Calculated properties

Task: estimate the r²SCAN+rVV10 result for RbAu (rubidium auride) (No. 62).
Answer: density ρ 6.78 g/cm³, formation energy with respect to competing phases -7 meV atom⁻¹ and cohesive energy Ec 2.59 eV atom⁻¹
As measured, RbAu (CsCl type, Pm-3m) has a density of 6.78 g/cm³.